Computed values

compound & space group & system & method & remark & work function [eV] & experiment \\
\hline
LiCu2Sn & P63/mmc & (10-10) surface, 10.9 Å film & DFT (LDA) & - & 4.92 & - \\
NbRh(110) & P4/mmm & slab thickness = 4.0 Å & optB88-vdW & - & 4.38 & - \\
ordered Ga$_{0.5}$Al$_{0.5}$Sb(010) & Cm & slab thickness = 8.4 Å & DFT (r2SCAN) & - & 4.64 & - \\
AlCu & - & (001) film, about 13 Å thick (on the ordered crystal's own axes) & PBE+D3(BJ) & - & 4.29 & - \\
Fe3Pt & - & (111) film, about 9 Å thick, with Mn for the outermost Fe & DFT-PBEsol & - & 4.56 & - \\
ordered Ta$_{0.5}$Nb$_{0.5}$(010) & Cmmm & slab thickness = 9.3 Å & DFT-PBEsol & - & 4.77 & - \\
PtCu$_5$(100) & C2/m & slab thickness = 15.7 Å & DFT-PBEsol & - & 4.65 & - \\
V2ZnAl & P4/mmm & (110) surface, 5.5 Å film & DFT-PBEsol & - & 4.30 & - \\
CoCu$_2$ & - & (0001)-oriented film, ~13 Å slab cut parallel to {111} of the cubic parent structure, with Ag occupying the outermost Cu sites & DFT-PBE & - & 4.81 & - \\
CoPtSi$_4$(11$\bar{2}$0) & R$\bar{3}$m & slab thickness = 7.7 Å & DFT-PBEsol & - & 5.09 & - \\
CrCS & Pmn21 & (100) surface, 7.2 Å film & DFT (r2SCAN) & doubtful: the cell's symmetry or starting geometry may have kept it from a lower structure & 4.89 & - \\
C11b niobium disilicide(001) & I4/mmm & slab thickness = 16.4 Å & DFT-PBE & - & 4.19 & NbSi2 (P6222): work function = 4.34 eV \\
Ga2CO & P3m1 & (11-20) surface, 10.0 Å film & PBE+D3(BJ) & - & 4.84 & - \\
trigonal tellurium(0001) & P3$_1$21 & slab thickness = 4.0 Å & hybrid DFT (HSE06) & - & 4.31 & Te (A8, P3121): work function = 4.76 eV (photoelectric) \\
HfNbN$_2$(11$\bar{2}$0) & P$\bar{6}$m2 & slab thickness = 7.6 Å & DFT-PBE & - & 4.00 & - \\
face-centered cubic ruthenium metal(111) & - & slab thickness = 8.7 Å & DFT-PBEsol & - & 5.06 & Ru (P63/mmc): work function = 4.52 eV (mean of literature values, surface cleanliness less certain) \\